First-principles data

Formula & Symmetry & Case & Theory & Electron-phonon coupling strength & measured \\
\hline
Sc2Si3 & Fdd2 & - & linear response in r²SCAN & 0.36 & - \\
ScZrNb4Cu3 & P4/nmm & spin-orbit: if heavy & linear response in r²SCAN & 1.21 & - \\
Mo4TcSiB2 & Fmm2 & - & linear response in r²SCAN & 0.94 & - \\
ThSi2-type BaGe2 & I41/amd & spin-orbit: if heavy & linear response in r²SCAN & 0.84 & - \\
ScZr2N3 & P6_3mc & - & linear response in r²SCAN & 0.23 & - \\
Ni2Cu2H3 & Cmmm & spin-orbit: if heavy & linear response in r²SCAN & 0.38 & - \\
V3BeN & Cmcm & spin-orbit: if heavy & linear response in r²SCAN & 0.40 & - \\
Ti5C4H & P3m1 & - & linear response in r²SCAN & 0.28 & - \\
Cr2BeSiB2 & Amm2 & - & linear response in r²SCAN & 0.15 & - \\
body-centered cubic Nb & - & - & linear response in r²SCAN & 1.60 & electron–phonon coupling constant 0.98 (tunnelling) \\
InSnBi & R3m & - & linear response in PBEsol & 1.30 & - \\
Zr2TaNb6Pb & P4/mmm & - & linear response in r²SCAN & 1.23 & - \\
ZrB12 & Fm-3m & - & linear response in PBEsol & 0.57 & - \\
LiC5 & C2/m & spin-orbit: if heavy & linear response in r²SCAN & 0.39 & - \\
LiInGa2 & P4/mmm & - & linear response in PBEsol & 0.82 & - \\
Ta4N5 & I4/m & - & linear response in PBEsol & 0.69 & - \\
MgZnGa & P6_3mc & - & linear response in r²SCAN & 0.58 & - \\
ScZr4N4 & I4/m & - & linear response in r²SCAN & 0.73 & - \\
Sr3Ga2Ge4 & P31m & - & linear response in r²SCAN & 0.76 & - \\
Na2Pt3P & R-3m & - & linear response in r²SCAN & 0.43 & - \\
Ti2VWC4 & P2/m & - & linear response in r²SCAN & 0.68 & - \\
Be4Si2C5 & P-3m1 & - & linear response in r²SCAN & 0.63 & - \\